* hcp Ru(0001) / 4 atomic planes of bcc Nb(110) / hcp Ru(0001) junction, bottom-to-top order, 11:9:11 commensurate interface supercell (surface cells per layer), max. strain 0.2%, layer-to-layer twist of close-packed rows 5°, then 5°: RPBE (remark: the same calculation in r2SCAN missed its lab check; an idealized interface) work of adhesion (between the Nb and the upper Ru) 4.17 J/m²